Calculated properties

When a 4-atom indium cluster supported on monolayer PtSe2 in the 1T phase (no chemical reaction with the support) is calculated with r²SCAN+rVV10 in VASP (remark: this method missed its lab check), the E(heaped or upright) − E(flat-lying) is 0.60 eV.